DFT results

1. gaseous dichlorodioxomolybdenum (MoO2Cl2), Mo atom (bonded to 2 O and 2 Cl), free molecule: r²SCAN ΔSCF on r²SCAN+rVV10 geometries (remark: its lab check passed, but lacked some of these elements; its calibration, in a metal, may not carry over; functionals disagree widely; less sure for a transition metal in a compound) Mo 3d5/2 core-electron binding energy (CEBE) relative to vacuum after calibration to a single measured line 239.61 eV
2. borophosphosilicate glass with three B and two P to 14 Si (modelled as Si28B6P4O75), reaction B-O + HF → B-F + H-O of one molecule with one B-O bond, at one 1.36 Å bond picked as typical, with the attacked B bonded to 3 O, and the leaving O to 1 B and 1 Si at an angle of 124° to the bond: r²SCAN on r²SCAN+rVV10 geometries (remark: not checked against measurements; the glass is a bond-switching model) encounter complex energy relative to the infinitely separated molecule and glass -0.32 eV
3. a-GaZnO (Ga:Zn = 5:1), Ga atom (with a share of the trapped electrons; neighbours O at 1.95, 1.97, 1.99 and 2.17 Å; nearest metal Ga at 2.48 Å; 2.61 Å from the defect) at interstitial H (charge -1; as a hydroxyl; nearest metals Ga at 2.3 Å, Zn at 2.4 Å, Ga at 2.5 Å, Ga at 2.6 Å and Ga at 2.7 Å): r2SCAN (remark: a learned potential made the glass; metals trap two of the electrons, and in HSE06 such forms are almost never as stable as charge +1; includes a lasting rearrangement of the glass) change in atomic-sphere s occupancy Δns (same atom, with the defect minus without) 0.06
4. Cu (Fm-3m), free-standing 3.1 nm thick (111) film, 15 atomic layers, with 9 H atoms/nm² adsorbed in an ordered layer on the top face: r2SCAN N(EF) per atom of the conductor 0.296 states/(eV atom)
5. (001) crystal face of the non-centrosymmetric orthorhombic Pca2_1 polymorph of ZrO₂, polar axis c, with water at a chemical potential of -1.0 eV from a free molecule's energy at 0 K, lowest termination found, mean of both sides, with H⁺ taken off on the polarization's positive face and H⁺ added on its negative one: r²SCAN+rVV10 (remark: not checked against measurements) water coverage 7.5 H2O per nm²
6. Lu1 Ni1 Sn1 (Pnma), r2SCAN-optimized geometry with lattice parameters b < a < c: r²SCAN + spin-orbit coupling ballistic-limit conductance per cross-sectional area, current crossing the (111) plane 0.478 ×10¹⁵ S/m²
7. first transition state in the aqueous oxidation of the Si-C bond of Si(OH)3-CH3 (a cluster model of a low-k organosilicate) by H2O2 with F⁻, 3 further explicit waters, etchant at 1 mol/L, its parts already together, multistep oxidation; at this point: Si-O forms and H transfer: B3LYP-D4/C-PCM distance between the central Si and the leaving C 1.860 angstrom, magnitude of the imaginary vibrational frequency 149 1/cm, d(Si–O) of the forming bond 2.190 angstrom, angle θ between the incipient bond and the bond to the leaving group (LG) 82 deg
8. Pd at the bcc Mo Σ5 (210)[001] symmetric tilt GB, substitutional at a Mo site 0.3 Å from the GB plane, one solute per 0.89 nm²: r2SCAN (remark: this method missed its lab check) energy of the segregated solute minus that of the solute on a substitutional site in bulk Mo -1.01 eV
9. clean 2×1-reconstructed Si(001) surface with one P atom at the nearest like surface site to which the reaction site is not bonded, reaction SiH4(g) → SiH3* + H* (dissociative adsorption) at the two atoms of one dimer (bare Si and bare Si), cell cross-section 2.36 nm² parallel to the surface: r²SCAN+rVV10 transition-state interatomic distance of the Si–Si bond made in the reaction 2.83 angstrom, TS distance between the H and Si atoms that become bonded 1.60 angstrom, TS bond length of the Si–H bond that is cleaved 1.71 angstrom, lower bound on the imaginary frequency of the transition state 178 1/cm
10. SiI₃CH₂CHCH₂ on the Ni/Si-terminated NiSi(010) surface (b < a < c setting): detailed balance with unit sticking on r²SCAN+rVV10//rev-vdW-DF2 (remark: the same calculation in rev-vdW-DF2 missed its lab check on binding energies) log10(kd/s⁻¹) for desorption at 200 °C -8.3, log10(kd/s⁻¹) for desorption at 300 °C -3.4, log10(kd/s⁻¹) for desorption at 400 °C 0.1
11. a-HfO₂/a-InGaZn₄O₇ interface with a nearby oxygen vacancy, 2.7 Å into the amorphous InGaZn4O7 from interface 1, total charge +2, reaction: H in the O vacancy + H on a nearby anion → the vacancy + H2: r²SCAN + transition-state theory with a kT/h prefactor (remark: one path at one site in one model; not checked against measurements) log10 kf (kf in s⁻¹, ZPE-corrected) at 125 °C 6.7, log10 kf (kf in s⁻¹, ZPE-corrected) at 400 °C 9.5, zero-point-corrected log10 of the reverse reaction rate in s⁻¹ at 125 °C 10.9, zero-point-corrected log10 of the reverse reaction rate in s⁻¹ at 400 °C 12.0
12. a-In–Ga–Zn–O with cation ratio In:Ga:Zn = 1:3:2, In atom (with a share of the trapped electrons; neighbours O at 2.14 and 2.43 Å; nearest metal Ga at 3.01 Å; 2.57 Å from the defect) at interstitial H (charge -1; as a hydroxyl; nearest metals Ga at 2.4 Å, Ga at 2.4 Å, In at 2.6 Å, In at 2.6 Å and Ga at 3.0 Å): LAK on r²SCAN geometries (remark: such values missed their lab check, which had only other elements; a learned potential made the glass; it may ionize in a larger cell; metals trap two of the electrons, and in HSE06 such forms are almost never as stable as charge +1) C_Q(¹¹⁵In) -352 MHz, EFG tensor asymmetry 0.62
13. gas-phase reaction CF3Cl → CF3 + Cl: PBE0-D3(BJ) BDE at 298 K 354.0 kJ/mol, reaction entropy ΔSr (298 K, 1 bar) 144 J/(mol K)
14. Br/Pt(111) with 3.7 Br atoms nm⁻² adsorbed on the originally clean surface, reaction Br(g) → Br(surface), simulation cell with a 0.80 nm² cross-section parallel to the surface: rev-vdW-DF2//r²SCAN+rVV10 (remark: r2SCAN+rVV10 missed its lab check; r2SCAN+rVV10's magnetism here may be an artefact) mean ΔE_rxn from zero up to this coverage -2.69 eV
15. N4 Si3 (P6₃/m), β-Si₃N₄ prototype, compression ∥ [0001], all other σij = 0: r2SCAN (remark: past the first instability in r2SCAN) relative volume change at 24% compressive strain -17.8 %, relative volume change at 25% compressive strain -18.1 %, relative volume change at 25.5% compressive strain -18.2 %
16. the aqueous half-reaction [VOF3(OH)(H2O)]⁻ + H⁺ + e⁻ ⇌ [VOF3(H2O)]⁻ + H2O: ωB97M-V/SMD//B3LYP-D4 with 12 explicit outer waters (remark: the method's mean absolute error on like measurements is 0.19 V) E°_red (vs. SHE) 1.36 V